{"compound": "La2Ni2Si", "space_group": "Immm", "method": "DFT (r2SCAN)", "ρ [g/cm3]": 7.03, "signed distance to the hull of all other phases (positive above) [meV/atom]": 48, "cohesive energy per atom [eV/atom]": 4.90, "electronic DOS g(EF) [per eV per atom]": 0.61}